According to r2SCAN+rVV10, orthorhombic SrZrO<sub>3</sub>(001)/cubic NiAl(110) (remark: it rests on a soft mode; this method missed its lab check) has an out-of-plane static ε<sub>r</sub> of the film of 31.6.
At the r2SCAN+rVV10 level, trigonal SiO<sub>2</sub>(10-10)/fcc Rh(111) (remark: this method missed its lab check) shows an out-of-plane static ε<sub>r</sub> of the film of 4.60.
At the r2SCAN+rVV10 level, C2/m Al2O3(100) on Pm-3m RuAl(110) (remark: this method missed its lab check) shows an out-of-plane static ε<sub>r</sub> of the film of 8.11.
According to r2SCAN+rVV10, orthorhombic ScAlN<sub>2</sub>(110)/cubic Fe(110) (remark: this method missed its lab check) has an out-of-plane static ε<sub>r</sub> of the film of 10.3.
At the r2SCAN+rVV10 level, rhombohedral Al<sub>2</sub>O<sub>3</sub>(0001)/fcc Pd(111) (remark: this method missed its lab check) shows an out-of-plane static ε<sub>r</sub> of the film of 11.3.
At the r2SCAN+rVV10 level, Fd-3m C(100) on P63mc MoN(10-10) (remark: this method missed its lab check) shows an out-of-plane static ε<sub>r</sub> of the film of 5.81.
At the r2SCAN+rVV10 level, Fm-3m SrF2(110) on Fm-3m Au(110) (remark: this method missed its lab check) shows an out-of-plane static ε<sub>r</sub> of the film of 6.40.
According to r2SCAN+rVV10, SiO<sub>2</sub>(001) [I-42d] (distorted by relaxation)/cubic ZrN(100) (remark: this method missed its lab check) has an out-of-plane static ε<sub>r</sub> of the film of 4.13.
At the r2SCAN+rVV10 level, trigonal Mg(OH)<sub>2</sub>(0001)/cubic CoSi<sub>2</sub>(111) (remark: this method missed its lab check) shows an out-of-plane static ε<sub>r</sub> of the film of 4.05.
According to r2SCAN+rVV10, rhombohedral LaAlO<sub>3</sub>(11-20) (distorted by relaxation)/cubic CoSi<sub>2</sub>(110) (remark: this method missed its lab check) has an out-of-plane static ε<sub>r</sub> of the film of 25.8.
According to r2SCAN+rVV10, rock-salt MgO(100)/cubic TiC(100) (remark: this method missed its lab check) has an out-of-plane static ε<sub>r</sub> of the film of 9.79.
According to r2SCAN+rVV10, orthorhombic AlGaN<sub>2</sub>(100)/tetragonal TiAl(101) (remark: this method missed its lab check) has an out-of-plane static ε<sub>r</sub> of the film of 8.76.
According to r2SCAN+rVV10, rock-salt MgO(100)/tetragonal MoO<sub>2</sub>(001) (remark: this method missed its lab check) has an out-of-plane static ε<sub>r</sub> of the film of 9.81.
According to r2SCAN+rVV10, triclinic HfZrO<sub>4</sub>(101)/cubic NiAl(110) (remark: this method missed its lab check) has an out-of-plane static ε<sub>r</sub> of the film of 17.3.
According to r2SCAN+rVV10, trigonal Mg(OH)<sub>2</sub>(0001)/cubic RuAl(110) (remark: this method missed its lab check) has an out-of-plane static ε<sub>r</sub> of the film of 4.05.
According to r2SCAN+rVV10, orthorhombic SrHfO<sub>3</sub>(010)/fcc Pd(100) (remark: this method missed its lab check) has an out-of-plane static ε<sub>r</sub> of the film of 28.6.
According to r2SCAN+rVV10, cubic LaAlO<sub>3</sub>(110) (distorted by relaxation)/graphene (remark: this method missed its lab check) has an out-of-plane static ε<sub>r</sub> of the film of 29.8.
At the r2SCAN+rVV10 level, Pnma LaScO3(100) on Im-3m W(110) (remark: this method missed its lab check) shows an out-of-plane static ε<sub>r</sub> of the film of 28.0.
According to r2SCAN+rVV10, ferroelectric orthorhombic HfO<sub>2</sub>(100)/bcc Mo(100) (remark: this method missed its lab check) has an out-of-plane static ε<sub>r</sub> of the film of 18.5.
At the r2SCAN+rVV10 level, P31c Si3N4(10-10) on Fm-3m Ir(100), which rearranged (remark: this method missed its lab check) shows an out-of-plane static ε<sub>r</sub> of the film of 7.84.
At the r2SCAN+rVV10 level, tetragonal LaOBr(001)/α-W(100) (remark: this method missed its lab check) shows an out-of-plane static ε<sub>r</sub> of the film of 11.1.
According to r2SCAN+rVV10, tetragonal HfO<sub>2</sub>(001)/hexagonal MoN(10-10) (remark: this method missed its lab check) has an out-of-plane static ε<sub>r</sub> of the film of 16.8.
According to r2SCAN+rVV10, tetragonal LaOF(001)/hexagonal WN(10-10) (remark: this method missed its lab check) has an out-of-plane static ε<sub>r</sub> of the film of 10.7.
According to r2SCAN+rVV10, rhombohedral LaAlO<sub>3</sub>(10-14) (distorted by relaxation)/bcc Mo(110) (remark: this method missed its lab check) has an out-of-plane static ε<sub>r</sub> of the film of 25.6.
At the r2SCAN+rVV10 level, Pm-3m BaZrO3(100) on P63/mmc Ru(10-10) (remark: it rests on a soft mode; this method missed its lab check) shows an out-of-plane static ε<sub>r</sub> of the film of 49.1.
According to r2SCAN+rVV10, perovskite YScO<sub>3</sub>(001)/fcc Au(110) (remark: this method missed its lab check) has an out-of-plane static ε<sub>r</sub> of the film of 24.0.
According to r2SCAN+rVV10, P42/mnm MgF2(100) on Im-3m Mo(110) (remark: this method missed its lab check) has an out-of-plane static ε<sub>r</sub> of the film of 5.36.
At the r2SCAN+rVV10 level, cubic LaAlO<sub>3</sub>(110)/cubic TaC(100) (remark: this method missed its lab check) shows an out-of-plane static ε<sub>r</sub> of the film of 29.6.
At the r2SCAN+rVV10 level, cubic LaAlO<sub>3</sub>(110) (distorted by relaxation)/fcc Pt(110) (remark: this method missed its lab check) shows an out-of-plane static ε<sub>r</sub> of the film of 29.7.
At the r2SCAN+rVV10 level, hexagonal AlN(10-10)/cubic TiC(100) (remark: this method missed its lab check) shows an out-of-plane static ε<sub>r</sub> of the film of 7.90.